We ran r²SCAN+U on Li2MnO2 [P-3m1] (metal: Li) and found that its cathodic limit vs. Li is 1.08 V, its Q_red (first step, Li uptake) is 266 mAh/g, its oxidative stability limit versus lithium is 1.33 V and its Li capacity of the first oxidation step is 266 mAh/g.